Computed values

PBEsol gives the hcp Ru(0001) / δ-Ni2Si(010) junction (listed from the bottom up, matched at 11:2 surface cells, strained by up to 1.8%, each crystal's close-packed rows turned from the last one's by 1°) (remark: the same calculation in r2SCAN missed its lab check; an idealized interface) a Ru/Ni2Si work of adhesion, Ru lower and Ni2Si upper of 4.57 J m-2.

r²SCAN+rVV10 gives the reaction HfCl4 → HfCl3* + Cl* at a full inhibitor layer of isopropanol (bound by iPrOH → C3H7O* + ½ H2; 4.0 per nm²), less one molecule per cell, on clean W(110) surface (1.48 nm² cell) (remark: not checked against measurements) a final-state energy with products adsorbed, relative to reactants at infinite separation of -2.61 eV.

ωB97M-V//ωB97X-D3(BJ) predicts that gaseous CoF (name: cobalt monofluoride) (remark: a ground state's spin is unsure; spin-contaminated) has an electronic energy of the S = 2 state relative to the S = 1 state of 0.32 eV.

r²SCAN gives a Zn atom (bonded to 4 O; 2.50 Å from the defect) at interstitial H (charge -1; as a hydroxyl; nearest metals Zn at 2.5 Å, In at 2.7 Å, Zn at 2.7 Å, In at 3.0 Å and Ga at 3.1 Å) in amorphous In-Ga-Zn oxide (In:Ga:Zn = 2:2:1) (remark: not checked against measurements; a learned potential made the glass; metals trap two of the electrons, and in HSE06 such forms are almost never as stable as charge +1; without the cell's charged background, about 0.2 eV higher per unit of positive charge; with the core hole its sign may differ) an initial-state ΔBE(Zn 1s) vs. the Zn mean in the defect-free film of -0.10 eV and an initial-state Zn 1s core-level shift (CLS) from the same atom's binding energy in the pristine structure of 0.47 eV.

r²SCAN+rVV10//rev-vdW-DF2 gives the surface reaction Sc(CH3CH(CH2)CH3)Cl2(ads) + H(ads) → ScCl2(ads) + CH3CH(CH3)CH3(ads) on Al/Sc-terminated Al3Sc(111) (remark: the same calculation in rev-vdW-DF2 missed its lab check; the saddle is only one stage's, and another may be higher; DFT didn't follow the whole path) an activation barrier from reactants adsorbed at infinite separation of 0.82 eV.

ωB97M-V with measured sublimation enthalpies gives the reaction Ru(cymene)(chd)(g) + 5 H2(g) → Ru(s) + 8 C2H4(g) (chd: 1,3-cyclohexadiene, cymene: p-cymene) (remark: this method missed its lab check) a ΔH(298 K) of reaction of 2.48 eV.

r²SCAN+rVV10 gives a surface Si atom (bonded to 3 Si, and to C of the adsorbate; 1.9 Å below the adsorbate-free surface's top heavy atom) beside reacted AlMe2Cl (split into CH3AlCl2 (with Cl from the slab, with no bond to the surface) and CH3 (on Si)) on Cl/Si(100)-(2×1) (1 ML, one Cl per dimer atom) (coverage 0.85 per nm²) (remark: other products may be lower) a smallest bond length d(Si–Si) of 2.36 angstrom, an upper end of the Si–Si bond-length range of 2.41 angstrom and an interatomic distance of the Si-C bond (substrate to adsorbate) of 1.89 angstrom.

PBEsol predicts that the band of the umbrella of CH3 bonded to O (3 modes per cell) at the reacting site after the step N-H* + Hf(OMe)4 → N-Hf(OMe)3* + MeOH on β-Si3N4(0001) with 6.0 NH2 and 6.0 NH per nm² (1.5 nm² cell) (remark: such values missed their lab check in r2SCAN+rVV10; the product may have lower forms) has an intensity-weighted centroid of the harmonic frequencies of 1393 cm-1.

HSE06 gives boron replacing tin in rutile tin(IV) oxide (space group P4_2/mnm) a closest boron–oxygen distance, charge state +3 of 1.41 angstrom, a B off-site displacement, q = +3 of 0.95 angstrom, a closest boron–oxygen distance, charge state +2 of 1.45 angstrom, a B off-site displacement, q = +2 of 0.86 angstrom, a closest boron–oxygen distance, charge state 0 of 1.40 angstrom and a B off-site displacement, q = 0 of 1.17 angstrom.

r²SCAN predicts that an O atom (bonded to 1 In and 2 Ga at 1.82 to 2.28 Å) in amorphous In-Ga mixed oxide with a molar In-to-Ga ratio of 1:1 (defect-free, quenched sample 4) (remark: such values missed their lab check; a learned potential made the glass) has a NQCC C_Q for ¹⁷O of 5.87 MHz and a η_Q of 0.24.

detailed balance with unit sticking on RPBE//rev-vdW-DF2 gives MoO2F2 adsorbed on Mo(111) (remark: the same calculation in rev-vdW-DF2 missed its lab check on binding energies) a log₁₀ of the desorption rate coefficient in s⁻¹ at 200 °C of -21.9, a log₁₀ of the desorption rate coefficient in s⁻¹ at 300 °C of -14.8 and a log₁₀ of the desorption rate coefficient in s⁻¹ at 400 °C of -9.9.

harmonic transition-state theory on rev-vdW-DF2 gives the reaction Al(CH3)F* → AlF* + CH3* on Al/Co-terminated CoAl(110) (remark: this method missed its lab check on barriers) a log10(k_f/s⁻¹) at 200 °C of 9.2, a log10(k_f/s⁻¹) at 300 °C of 9.6, a log10(k_f/s⁻¹) at 400 °C of 10.0 and a log₁₀(k_−1/s⁻¹), reverse step, per site with θ = 1 for each reacting adsorbate, T = 300 °C of 7.7.

LAK on r²SCAN geometries gives an In atom (bonded to 6 O at 2.12 to 2.27 Å) in amorphous InGaZnO4 (cooled at 3 K/ps) (defect-free, quenched sample 3) (remark: such values missed their lab check, which had only other elements; a learned potential made the glass) a quadrupole coupling constant C_Q of ¹¹⁵In of 119 MHz.

rev-vdW-DF2 gives the band of the symmetric Si-C stretch of CH3 bonded to Si (one mode per cell) at the reacting site after the step O-H* + SiMe3(NMe2) → O-SiMe3* + HNMe2 on hydroxylated MgO(111), with 13.1 bridging OH per nm² (0.9 nm² cell) (remark: not checked against measurements; the product may have lower forms) a surface-normal component of the infrared intensity per cell of 2.7 km/mol.

PBEsol at r²SCAN's lattice gives silicon replacing hafnium next to the copper interstitial in baddeleyite-type hafnium(IV) oxide (charge -1, C1 symmetry, local vibrational mode: the highest of 2, mainly a stretch of O-Si) (remark: its lab check passed, but had no case like this; may lie within the host's longitudinal optical band) a harmonic vibrational frequency of 828 cm-1.

HSE06 gives Al doping on the Hf site in an amorphous HfO2 capacitor stack with Ru(0001) electrodes on both sides (8.5 Å from the electrode's outer plane at interface 1, in the amorphous HfO2, at a site bonded to 7 O, 10.5×10¹³ per cm²) (remark: one site in one model; the defect moves or rebonds away from this site; includes a wider rearrangement of the stack; run without spin; a hybrid's energy for a metal is a doubtful reference; not checked against measurements) an E^f with the electron chemical potential at the electrode Fermi level, referred to elemental fcc Al and hcp Hf of 1.44 eV.

r²SCAN+rVV10 predicts that tris(acetylacetonato)ruthenium adsorbed on model native oxide of W: a-WO3, 4.1 OH nm⁻² (1.46 nm² cell) (remark: not checked against measurements; one patch of a glass that a learned potential made) has an E_ads of the molecule (negative = bound) of -1.48 eV.

r²SCAN gives the migration of a substitutional Al impurity atom into a neighboring V_Cu in cubic copper (space group Fm-3m) (2.53 Å jump with fractional vector 0, 0.5, 0.5) (remark: not checked against measurements) a forward hop barrier of 0.66 eV.

RPBE ΔSCF on r²SCAN+rVV10 geometries gives an O atom (bonded to S, and to Ir of the surface) of intact adsorbed SO2 on clean Ir(111) surface (coverage 0.98 per nm²) (remark: not checked against measurements) an O 1s binding energy shift relative to O bonded to S in gas-phase SO2 (work function of the adsorbate-free surface added) of -4.10 eV.

DD-r²SCAN predicts that tantalum replacing hafnium in monoclinic hafnium zirconate (space group Pc) (an ordered alloy, in its lowest form at each charge) (remark: not checked against measurements) has a defect relaxation volume in charge state +1 at E_F = E_VBM of -3.6 Å³, a relaxation volume of the defect with charge +1, electron chemical potential at the CBM of -1.4 Å³, a change in formation energy per unit tensile biaxial strain in the (001) plane for charge state +1 with the Fermi level at the valence band maximum of 61 meV/% and a dE^f/dε under [100] uniaxial tension, charge state +1, E_F = E_V of -10 meV/%.

r²SCAN+rVV10//rev-vdW-DF2 gives solid Pd(C8H8NO)2 (C8H8NO has SMILES CC([O-])=Cc1ccccn1) (molecular crystal, space group P21/c, 2 formula units per primitive cell) (remark: the same calculation in rev-vdW-DF2 missed its lab check on differences between like compounds) a vibrationless sublimation energy Δ_subE at 0 K of 160.9 kJ/mol and a molar sublimation enthalpy Δ_subH_m(298 K) of 157.1 kJ/mol.

r²SCAN-D4/SMD//B3LYP-D4 predicts that the aqueous cleavage of the Si-Si bond of SiF-Si at a corner of a ten-atom cage cut from silicon and capped with H, as on a (111) face (a cluster model of silicon) by OH⁻ (3 further explicit waters, etchant at 1 mol/L, associative path) (remark: this method missed its lab check) has a Gibbs free energy barrier at 25 °C (largest rise from the reactants or any preceding minimum) of 45.8 kJ/mol and a log10 of the per-bond transition state theory rate in s⁻¹ at 25 °C in 1 M etchant of 4.8.

HSE06 (partly with r²SCAN force constants) + T-matrix and Boltzmann transport predicts that iridium replacing carbon in 3C-carborundum (space group F-43m) (charge +1, no free-carrier scattering) (remark: the same calculation in r2SCAN missed its lab check on dopants that give free carriers; the defect's scattering is probably a little low; from a small supercell, whose images affect the defect strongly) has a lattice thermal conductivity at 300 K for a defect concentration of 1 × 10¹⁷ cm⁻³ of 538 W m⁻¹ K⁻¹, a κ_lat(300 K) at a defect concentration of 1×10¹⁸ cm⁻³ of 517 W m⁻¹ K⁻¹, a phonon thermal conductivity at 300 K and a defect density of 1 × 10¹⁹ cm⁻³ of 406 W m⁻¹ K⁻¹ and a κ_latt(300 K) at a defect concentration of 1×10²⁰ cm⁻³ of 170 W m⁻¹ K⁻¹.

ωB97X-D3(BJ) gives gaseous ZrF2(OH)⁻ (singlet, anion of: difluoro(hydroxo)zirconium) a stockholder (Hirshfeld) charge on Zr of 0.05 e, a net charge on each F atom from Hirshfeld population analysis of -0.35 e and a charge on the hydroxy group from Hirshfeld population analysis of -0.35 e.